{"formula": "Pt9Al2Ga", "sg": "P-3m1", "xc": "r2SCAN+rVV10", "remark": "doubtful: it includes the strain energy of another functional's geometry", "energy of mixing from Pt3Al and Pt3Ga in the Pm-3m structure [meV/atom]": 0.520}